Calculated properties

NbPd3(001) on top of CaMg2Sb2(0001) by r2SCAN+rVV10 (remark: this method failed a lab check: work of separation) -> work of separation 2.05 J/m²
Li(100) on top of Ni3Se2(10-11) by r2SCAN+rVV10 -> work of separation 2.08 J/m², shortest distance across 2.35 Å, contact potential -1.62 eV